Computed values

PBE0-D3(BJ)//ωB97X-D3(BJ) predicts that the gas-phase dissociative electron attachment e⁻ + TiCl4(thf) → TiCl3(thf)⁻ + Cl (thf: tetrahydrofuran) (remark: not checked against measurements) has a thermochemical threshold energy at 0 K of 1.77 eV. PBEsol ΔSCF on HSE06 geometries predicts that an O atom (bonded to 1 Si at 1.53 Å; 0.0 Å from the defect's centre; 5.4 Å into the amorphous SiO2 from the interface) at an O dangling bond (backed by one Si) (charge -1; 5.4 Å into the amorphous SiO2 from the interface) in a stack of SiO2 on (001) silicon under 1.5% in-plane biaxial compression (remark: atoms' shifts narrowly missed their lab check; one small model of the interface) has a core-level O 1s binding-energy shift (relative to the mean line inside the amorphous SiO2 without the defect) of -5.23 eV, an initial-state part of the O 1s shift (relative to the mean line inside the amorphous SiO2 without the defect) of -4.62 eV and a final-state (screening) part of the O 1s shift (relative to the mean line inside the amorphous SiO2 without the defect) of -0.61 eV. HSE06 gives Zn on the Al site in wurtzite aluminium nitride (charge 0, spin 1/2, about C3v symmetry, nucleus: Al with 4 N at 1.85 to 1.91 Å, 3.76 Å from the atom with the most spin, mean of 6 alike) (remark: the isotropic part lacks core polarization) a principal ²⁷Al hyperfine value (smallest in size) of -1.56 MHz, a principal ²⁷Al hyperfine value (middle in size) of -2.37 MHz and a principal ²⁷Al hyperfine value (largest in size) of -2.44 MHz. HSE06-D3(BJ)//r2SCAN+rVV10 gives the etch reaction SrF2(s) + Hdmae(g) → SrF(dmae)(g) + HF(g) (dmae = 2-dimethylaminoethoxide) of bulk SrF2 in Fm-3m (remark: only r2SCAN+rVV10 has a lab check's verdict) an overall reaction energy per atom removed of 4.86 eV. HSE06//r2SCAN+rVV10 predicts that the removal of one surface atom as NH3(g) on HBr-adsorbed GaN(10-10) (surface density 9.1 HBr nm⁻², no preadsorbed species) (0.99 nm² cell) (remark: not checked against measurements; a rebuilt layer, which a real surface needn't reach; an upper bound) has a removal energy (at the easiest site found, with any ligands taken from the surface) of 0.24 eV. rev-vdW-DF2//r2SCAN+rVV10 predicts that the etch step (*Si)3CH + I(g) → (*Si)3C• + HI(g) (I• taking H) on 4H-polytype SiC(000-1) with one H atom bonded to each outermost C (0.98 nm² cell) (remark: not checked against measurements; on the hexagonally stacked one of this polytype's two terraces; without the halogen atom's spin-orbit coupling) has a reaction energy (from the separated reactants to the separated products) of 0.96 eV. HISS gives a near-interface V_As in a pseudomorphic In0.5Al0.5As/In0.5Ga0.5As(001) heterostructure (2.2 Å into the In0.5Al0.5As from interface 1, at a site bonded to 2 Al + 2 In) (remark: one site in one model; the same calculation in HSE06 missed its lab check) an effective correlation energy U (charge +2) of -0.54 eV, an effective correlation energy U (charge +1) of 1.49 eV and an effective correlation energy U (charge 0) of -0.08 eV. PBEsol gives the band of the O-H stretch of hydrogen-bonded OH bonded to Hf and Si (one mode per cell) at the reacting site before the step O-HfI3* + H2S → O-HfI2(SH)* + HI (earlier: HfI4 binds at O-H and loses I as HI) on hydroxylated (101) face of α-cristobalite SiO2 with 4.9 OH nm⁻² present as single silanols (1.6 nm² cell) (remark: such values missed their lab check in r2SCAN+rVV10) a harmonic wavenumber of 3184 cm-1. harmonic transition-state theory on rev-vdW-DF2 gives dissociation of adsorbed SiH3N(CH3)2 into adsorbed N(CH3)2 and SiH3 on the Si-terminated (111) surface of C54 TiSi2 carrying 4.4 CH3CH(CH3)O per nm² (1.36 nm² cell) (remark: this method missed its lab check on clean surfaces' barriers; the surface itself rearranges; the layer rearranges into a lower form than its reference; an adsorbed state may be short-lived; it may split as it lands; the layer has a lower arrangement that the search missed; counts from the reactant's rearranged layer; the top may be too high, as its layer is in a higher form than the reactant's; the search may have missed a lower arrangement of the layer; may be too fast, as any rise to the separated fragments isn't counted) a log10 of the forward rate constant in s⁻¹ (200 °C) of -22.3, a log10 of the forward rate constant in s⁻¹ (300 °C) of -16.7 and a log10 of the forward rate constant in s⁻¹ (400 °C) of -12.8. r2SCAN+rVV10 gives the etch step (*Ge)SiHCl2 → *GeH + SiCl2(g) (SiCl2 leaving) on hydrogen-terminated germanium (111) with one Ge-H bond per top-layer atom (1.25 nm² cell) a Ge-H distance at the transition state (a bond that the reaction forms) of 1.88 Å, a Si-H distance at the transition state (a bond that the reaction breaks) of 1.66 Å, a Si-Ge distance at the transition state (a bond that the reaction breaks) of 2.47 Å and a lower bound on the transition state's imaginary frequency of 309 cm-1. rev-vdW-DF2 gives SiF3N(CH3)2* → SiF2N(CH3)2* + F* on Si-terminated ZrSi2(021) (c < a < b) (remark: not checked against measurements) a reaction energy (each species adsorbed separately) of -0.69 eV. rev-vdW-DF2 gives the reaction HCOOH* → HCO* + OH* on Ru(0001) precovered with 3.1 Me-amd per nm² (1.59 nm² cell, Me-amd: N,N'-dimethylacetamidinate) (remark: this method missed its lab check on clean surfaces' barriers; an adsorbed state may be short-lived) a reverse activation barrier from the separately adsorbed products of 1.07 eV. r2SCAN on r2SCAN+rVV10 geometries gives a C atom (in CH3; bonded to 3 H, and to Ti of the surface) of the adsorbed product of the step InMe3 → InMe2* + Me* on clean TiN(100) (coverage 0.86 per nm²) (remark: the product may have lower forms) a Bader charge of C (ground state) of -0.45 e, a Bader charge of C (with the core hole, counting its charge) of -1.20 e and an adsorbate's gain of Bader electrons with the core hole (which overstates the charge transfer) of 0.59. r2SCAN+rVV10 gives Mn_3 on bare Si(100)-p(2×2) with tilted (buckled) dimers (lowest form found, unreacted with the surface) (remark: this method missed its lab check; an atom lies within the surface; the flat form isn't level) a binding energy per atom against free atoms (positive if bound) of 3.14 eV. r2SCAN predicts that an O atom (bonded to 4 In; 3.37 Å from the defect) at an O vacancy holding two H (charge +2; as one H on metal and a hydroxyl; the missing O was bonded to 3 In and 1 Ga; nearest metals Ga at 1.8 Å, In at 2.2 Å, In at 2.5 Å, In at 2.8 Å and In at 3.6 Å) in amorphous In-Ga-Zn oxide (In:Ga:Zn = 10:1:1) (remark: not checked against measurements; a learned potential made the glass; includes a lasting rearrangement of the glass; without the cell's charged background, about 0.2 eV higher per unit of positive charge; with the core hole its sign may differ) has an initial-state O 1s binding-energy shift (relative to its element's mean in the defect-free film) of 0.17 eV and an initial-state O 1s binding-energy shift (relative to the same atom without the defect) of 0.21 eV. DD-r2SCAN predicts that a Lu–Sc defect pair (Lu_Hf–Sc_Hf) in monoclinic hafnium(IV) oxide (in its lowest form at each charge) (remark: the pair may not be bound; its two charges lie on unlike sites or axes; not checked against measurements) has a transition level above valence band (0/-2) of 1.29 eV, a pressure coefficient of the transition level's height above the valence band (0/-2) of -1 meV/GPa and a pressure coefficient of the transition level's depth below the conduction band (0/-2) of 9 meV/GPa. HSE06 predicts that W on the Al site in corundum (aluminum(III) oxide) (net spin 0 μB at charge -3 and 1 μB at charge -4) (remark: one charge is never the lowest (negative U); an unsure charge correction; a lower state was found; such energies were too low in their lab check) has a vertical photoionization energy (electron release from charge -4) of 2.55 eV and a vertical emission energy if radiative (hole capture at charge -4) of 5.57 eV. HSE06 predicts that interstitial N near the interface of amorphous HfO2 on amorphous InGaZn4O7 (0.6 Å into the amorphous HfO2 from interface 2, bonded to 3 O at charge +5, bonded to 1 Hf + 1 In + 1 O + 1 Zn at charge -1) (remark: one site in one model; includes a wider rearrangement of the stack; not converged with the cell's size; its depth differs with its charge; this method missed its lab check) has an effective correlation energy U (charge +4) of 0.24 eV, an effective correlation energy U (charge +3) of 0.67 eV and an effective correlation energy U (charge +2) of 0.39 eV. r2SCAN predicts that an O atom (of a hydroxyl; neighbours Ga at 1.92 Å (which has 6 O), Zn at 2.03 Å (5 O), In at 2.59 Å (6 O); H at 0.984 Å; 0.98 Å from the defect) at interstitial H (charge +1; as a hydroxyl; nearest metals Ga at 2.4 Å, Zn at 2.4 Å, Zn at 2.7 Å, In at 3.0 Å and In at 3.2 Å) in amorphous indium gallium zinc oxide with an atomic ratio of In:Ga:Zn = 3:1:1 (remark: not checked against measurements; a learned potential made the glass; without the cell's charged background, about 0.2 eV higher per unit of positive charge; with the core hole its sign may differ) has an initial-state O 1s binding-energy shift (relative to its element's mean in the defect-free film) of 0.66 eV and an initial-state O 1s binding-energy shift (relative to the same atom without the defect) of 1.21 eV. transition-state theory on r2SCAN+rVV10 predicts that the reaction Si-O + H2S → Si-SH + H-O of one molecule with one Si-O bond in hydrogen-free a-SiOC containing 9 at.% carbon (Si42C10O64 cell) (at one 1.66 Å bond picked as typical, with the attacked Si bonded to 3 O and 1 C, and the leaving O to 2 Si at an angle of 129° to the bond) (remark: not checked against measurements; the glass is a bond-switching model; rough, as the saddle's unstable mode wasn't resolved; a higher saddle may lie on the way; no tunnelling or back reaction) has a log10 of the prefactor in s⁻¹ (including the zero-point term, 900 °C) of 10.0. HSE06 gives an Al–vacancy defect pair (Al_Zn–Va_Zn) in indium gallium zinc oxide in P2/m (with its cations ordered, net spin 1 μB at charge +2 and 0 μB at charge +1) (remark: one charge is never the lowest (negative U); such values missed their lab check) a relaxation energy (charge +2, from the geometry of charge +1) of 1.32 eV, a Huang Rhys factor (charge +2, from the geometry of charge +1) of 36, an effective phonon energy (charge +2, along the +2/+1 configuration coordinate) of 32 meV, a relaxation energy (charge +1, from the geometry of charge +2) of 1.56 eV, a Huang Rhys factor (charge +1, from the geometry of charge +2) of 41 and an effective phonon energy (charge +1, along the +2/+1 configuration coordinate) of 35 meV. r2SCAN predicts that an O atom (bonded to 4 In; to 3 In without the defect; 2.72 Å from the defect) at an O vacancy (charge +2; the missing O was bonded to 4 In; nearest metals In at 2.3 Å, In at 2.5 Å, In at 2.5 Å, In at 2.7 Å and In at 3.7 Å) in In2O3 in the amorphous state (remark: such values missed their lab check; a learned potential made the glass) has a quadrupole coupling C_Q of ¹⁷O of -2.31 MHz and a field-gradient asymmetry η of 0.50. PBEsol on rescaled r2SCAN geometries gives Ni2Al3 in P-3m1 a bulk density of states at the Fermi level of 0.273 states/(eV atom). r2SCAN+rVV10//rev-vdW-DF2 predicts that H2O* → OH* + H* on Ir(211) already carrying 1.8 × 10¹⁴ CH2CHCH2/cm² (1.09 nm² cell) (remark: the same calculation in rev-vdW-DF2 missed its lab check on clean surfaces' barriers; any barrier to entering the layer is left out) has an energy of the transition state relative to the gas-phase reactant of -0.17 eV.